First-principles data

| Crystal | Space group | Case | Method | Result |
|---|---|---|---|---|
| indium gallium telluride InGa2Te3 | - | 2D sheet | DFT-PBEsol | lattice parameter a 4.134 Å; lattice parameter b 24.23 Å; geometric thickness (center to center of the outermost atoms) 5.550 Å |
| intermetallic YSc4Ir5 | P4/mmm, no. 123 | - | DFT-r2SCAN | lattice parameter a 3.173 Å; lattice parameter c 17.06 Å; density 11.89 g/cc; ⟨d_NN⟩ 2.789 Å; shortest interatomic distance d_min 2.755 Å |
| indium gallium aluminum arsenide In2GaAl3As6 | P3m1, no. 156 | - | DFT-r2SCAN | lattice parameter a 4.112 Å; lattice parameter c 20.18 Å |
| Al | Immm | - | DFT-PBEsol | lattice parameter a 2.826 Å; lattice parameter b 2.842 Å; lattice parameter c 4.026 Å |